Computed values

According to MACE-MPA-0 (machine-learned potential), trigonal Mg2ZnO3 (#164) has a volume of 10 Å³/atom.

According to HSE06@PBE, the (10-10) surface plane of rhombohedral ordered Si0.5Ge0.5 (#166) (4.6 Å film, hydrogen-capped) has a theoretical band gap of 2.8 eV. When Si0.5Ge0.5 (alloy, amorphous) is measured, the optical gap is 1.45 eV (film, hydrogenated a-Si,Ge:H, about 50 at.% Ge, glow discharge, Tauc plot).